Calculated properties

| Compound | Symmetry | Case | lab value | Method | Remark | Result |
|---|---|---|---|---|---|---|
| NbC | Fm-3m | Co migration by the vacancy mechanism, on Nb's site, paired with a vacancy of Nb | - | r2SCAN meta-GGA | this method missed its lab check; a lower path may be missing | activation energy of diffusion at a fixed vacancy concentration 3.82 eV |
| m-hafnia | - | Al–H defect pair (Al_Hf–H_i), charge 0, C1 symmetry, local vibrational mode: the 2nd highest of 2, a bend or wag of H across its bond to O | - | PBEsol at r2SCAN's lattice | - | harmonic frequency 972 cm^-1 |
| wurtzite gallium nitride | - | technetium at the gallium position, net spin 2 μB at charge +2 and 1 μB at charge +1 | - | r2SCAN + one-dimensional multiphonon theory with HSE06 coupling | such values missed their lab check badly, and real capture can be far faster | direct multiphonon-emission cross section for valence-band hole capture at 300 K, q = +1 1.9e-21 cm² |
| Mo in place of one Ni atom 0.7 Å below the Si-terminated NiSi2(111) surface | - | - | - | rev-vdW-DF2 | this method missed its lab check on pure metals | Mo-on-Ni substitutional formation energy E_form with chemical potentials from the elemental solids (Ni ferromagnetic) 1.57 eV; solute segregation energy (zero at the corresponding site 3.8 Å deep, negative where this site is more stable) -0.33 eV |
| an extra Ru atom in amorphous silicon oxycarbide with 9% C and no H | - | charge 0, mean over cells' lowest sites | - | r2SCAN meta-GGA | the glass is a bond-switching model | Bader charge of Ru -0.15 e; total magnetic moment 0 μ_B |
| rearranged model of OH-containing a-SiO2 with HF adsorbed at an areal density of 0.7 nm⁻² | - | reaction HF(g) → HF(surface, split or whole), surface unit cell of 1.45 nm² | - | rev-vdW-DF2//r2SCAN+rVV10 | not checked against measurements; a rebuilt layer, which a real surface needn't reach; one patch of a glass that a learned potential made | average ΔE of reaction over the coverage range from zero to the present coverage -1.09 eV |
| adsorbed Co(CO)3(NO) on the Si0.5Ge0.5(100)-2×1 surface with singly H-terminated dimers (one H per dimer atom) | - | molecular adsorption, coverage 0.82 nm⁻² | - | RPBE-D3//r2SCAN+rVV10 | not checked against measurements; one random arrangement of the alloy | binding energy to the surface (negative if bound) -0.30 eV |
| sulfur vacancy (V_S) close to the interface of single-layer MoS2 with h-BN | - | 1.5 Å into the monolayer MoS2 from interface 1, total charge +1, reaction: H in the S vacancy → the vacancy + H on a nearby anion | - | HSE06+D3(BJ) | one path at one site in one model; may include a change elsewhere in the stack; not checked against measurements | forward reaction barrier 1.74 eV; reverse activation energy 1.20 eV; reaction energy ΔEr (EFS − EIS) 0.54 eV |
| amorphous In-Ga oxide (In:Ga = 1:2) | - | In atom (bonded to 5 O at 2.06 to 2.23 Å), defect-free, quenched sample 1 | - | r2SCAN with semicore states | such values missed their lab check, which had only other elements; a learned potential made the glass | ¹¹⁵In nuclear quadrupole coupling constant (C_Q) 295 MHz |
| amorphous In-Ga-O with In:Ga = 3:1 | - | O atom (bonded to 2 In and 1 Ga; 3.79 Å from the defect) at interstitial H (charge +1; as a hydroxyl; nearest metals Ga at 2.4 Å, In at 2.5 Å, Ga at 2.5 Å, In at 2.5 Å and In at 2.6 Å) | - | r2SCAN meta-GGA | such values missed their lab check; a learned potential made the glass; the structure isn't a minimum in HSE06 | ¹⁷O QCC (C_Q) 5.64 MHz; quadrupolar asymmetry parameter ηQ 0.17 |
| amorphous InGaZnO4 quenched at 270 K/ps | - | O atom (bonded to 2 In and 2 Zn; 3.12 Å from the defect) at an O vacancy (charge 0; the missing O was bonded to 1 In and 2 Zn; nearest metals Zn at 1.4 Å, In at 1.7 Å, Zn at 1.8 Å, In at 3.2 Å and Zn at 3.5 Å) | - | HSE06 on r2SCAN geometries | such values missed their lab check; a learned potential made the glass; the structure isn't a minimum in HSE06 | ¹⁷O QCC (C_Q) 3.37 MHz |
| hexagonal CuH (copper(I) hydride) | P6_3mc | - | formation enthalpy = 5.1 kcal/mol, or 0.111 eV/atom (298 K) | r2SCAN+rVV10//rev-vdW-DF2 | not checked against measurements | ΔHf 0.11 eV/atom |
| gaseous Al(tBu) | - | name: (tert-butyl)aluminium | - | r2SCAN-D4//ωB97X-D3(BJ) | - | adiabatic ionisation potential (AIP) 6.78 eV |
| gaseous IrO(OH)⁻ | - | doublet, anion of: hydroxooxoiridium | - | ωB97X-D3(BJ) | - | zero-point vibrational energy 0.399 eV |
| hexagonal MoP (molybdenum phosphide) | P-6m2 | P-site Ru (Ru_P) | - | r2SCAN meta-GGA | - | Bader charge on Ru -0.44 e; Ru site moment, m(Ru) 0.0 μ_B; relaxation volume 5.5 Å³; nearest Ru–Mo separation 2.54 angstrom; nearest Ru–P separation 3.11 angstrom |
| hydroxylated α-Al2O3(0001) surface with 15.3 bridging OH groups per nm² | - | band of the O-H stretch of weakly hydrogen-bonded OH bonded to two Al (one mode per cell) at the reacting site after the step O-H* + O-HfCl3* → (O)2HfCl2* + HCl (earlier: HfCl4 binds at O-H and loses Cl as HCl), 1.4 nm² supercell | - | DFT (PBEsol) | the product may have lower forms | mean bond distance of the stretching bonds 0.986 angstrom |
| Se–Pb pair (neutral atoms, isolated) | - | lowest electronic state found, relative to the separated-atom limit | - | scalar-relativistic ωB97M-V | not checked against measurements; lacks spin-orbit coupling, which matters here | energy relative to the separated atoms at R = 1.8 Å 3.485 eV; energy relative to the separated atoms at R = 2 Å -1.685 eV; energy relative to the separated atoms at R = 2.2 Å -3.656 eV |
| cubic Pt3Ti | Pm-3m | glide on (111) with slip vector 1/2[1-10], interplanar spacing 2.26 Å at the slip plane | - | LDA on r2SCAN geometries | not checked against measurements | γ_usf with in-plane atomic positions held fixed and relaxation along the plane normal 869 mJ/m²; GSFE at full slip (normal relaxation only) 376 mJ/m² |
| a Si dangling bond (backed by two N and one O) near the interface of Si2N2O on Si(001) | - | 3.4 Å into the amorphous Si2N2O from interface 2, total charge 0, reaction: Si-H + HF → Si-F + H2 | - | r2SCAN + harmonic transition-state theory | one path at one site in one model; the reactants have a lower arrangement; only H's modes are counted; no tunnelling; not checked against measurements | kH/kD for the forward reaction at 125 °C 3.3; kH/kD for the forward reaction at 400 °C 2.2 |
| polar orthorhombic (Pca21) HfO2 with Gd on 3.12% of the cation sites and F on 1.56% of the anion sites | - | stress-free, one quasi-random Hf31GdO63F cell, single domain, axis 1 the long one and 3 along the polarization as counted from fluorite | - | r2SCAN meta-GGA | not checked against measurements | elastic constant C11 378 GPa; elastic constant C22 410 GPa; elastic constant C33 402 GPa; elastic constant C23 133 GPa; elastic constant C13 110 GPa; elastic constant C12 146 GPa |
| ZnMe2 adsorbed on hydroxylated monoclinic ZrO2(-111), with 4.5 bridging OH per nm² | - | molecular adsorption, coverage 0.75 nm⁻² | - | ωB97M-V//r2SCAN+rVV10 | not checked against measurements; a bond of the surface opens | binding energy to the surface (negative if bound) -1.35 eV |
| conversion of Ti(cyclo[CCHCHCHCHCH])* to Ti* and cyclo[CCHCHCHCHCH]* on TiN(100) with both N and Ti in the terminating layer | - | - | - | harmonic transition-state theory on RPBE//rev-vdW-DF2 | no saddle was found on the path | log10 k_fwd (s⁻¹) at 200 °C -2.7; log10 k_fwd (s⁻¹) at 300 °C 0.2; log10 k_fwd (s⁻¹) at 400 °C 2.3 |
| non-polar orthorhombic HfO2 (space group Pbcn) doped with 3.12 cat.% Ba and charge-balanced by oxygen vacancies on 1.56% of oxygen sites | - | epitaxially strained to the (111) plane of the polar phase at +3% biaxial strain, in its own lowest-energy orientation, single Hf31BaO63 SQS | - | HSE06 on r2SCAN+rVV10 geometries | not checked against measurements | calculated electronic band gap (counting any defect levels) 5.77 eV |
| amorphous phase of In-Ga-Zn-O with 4:2:3 cation stoichiometry | - | O atom (bonded to 1 In and 2 Ga at 1.83 to 2.15 Å), sample 1, generated by quenching, no defect introduced | - | r2SCAN meta-GGA | such values missed their lab check; a learned potential made the glass | ¹⁷O QCC (C_Q) -2.95 MHz; quadrupolar asymmetry parameter ηQ 0.85 |
| breakdown of Al(CH3)Br2 already adsorbed on Al/Sc-terminated Al3Sc(111) into AlBr2* and CH3* | - | - | - | rev-vdW-DF2 | this method puts whole depositions too far uphill | reaction energy for separately adsorbed reactants and products 0.34 eV |
| cubic yttria | Ia-3 | O–O defect pair (O_i–O_i), charge state -2 | - | r2SCAN meta-GGA | such values missed their lab check, which had only other elements | initial-state Y 3d core-level binding energy shift relative to the pristine crystal for an atom 4.3 Å from the defect center -0.70 eV |
| gaseous SiH2Et | - | name: ethyldihydridosilicon | - | PBE0-D3(BJ)//ωB97X-D3(BJ) | this method's mean absolute error is over its lab check's limit | adiabatic electron affinity EA_ad 1.10 eV |
| Ir(C2H4)2Cp adsorbed on Ir(211) precovered with 5.5 H per nm² | - | 1.82 nm² surface supercell | - | rev-vdW-DF2 | - | shortest bond between an Ir atom of the adsorbate and an Ir atom of the surface 2.63 angstrom; minimum bond length from adsorbed-species carbon to surface iridium 2.07 angstrom; longest intra-adsorbate Ir-C bond length 2.17 angstrom; longest intra-adsorbate C-C bond length 1.53 angstrom |
| dissociation of adsorbed SiH2CH3 into adsorbed SiHCH3 and adsorbed H on the Si-terminated (021) surface of C49-TiSi2 (indexed with a < c < b) | - | - | - | harmonic transition-state theory on optB88-vdW//rev-vdW-DF2 | the same calculation in rev-vdW-DF2 missed its lab check on barriers | log10 k_fwd (s⁻¹) at 200 °C 8.5; log10 k_fwd (s⁻¹) at 300 °C 9.2; log10 k_fwd (s⁻¹) at 400 °C 9.8; log10 of the backward rate constant in site⁻¹ s⁻¹ at 300 °C and unit coverages 9.1 |
| hexagonal NRe3 | P-6m2 | - | - | r2SCAN + Boltzmann transport | this method missed its lab check | electron-phonon resistivity at 373 K along [100] 22.1 μΩ-cm; c-axis phonon-limited resistivity at 373 K 14.3 μΩ-cm; directionally averaged electron-phonon resistivity at 373 K 18.7 μΩ-cm |
| adsorbed NH on the (111) surface of nickel | - | 0.85 nm² surface supercell | - | rev-vdW-DF2 | - | eΦ at an adsorbate coverage of 9.4 per nm² 2.93 eV; Δq_Bader per adsorbate (mean, negative for electron gain) at 9.4 nm⁻² -0.63 e |
| reaction Al(C2H5)(Cp)* → Al(C2H5)* + (Cp)* on Al/Ir-terminated IrAl(110) | - | - | - | optB88-vdW//rev-vdW-DF2 | this method puts whole depositions too far uphill | reaction energy for separately adsorbed reactants and products 0.10 eV |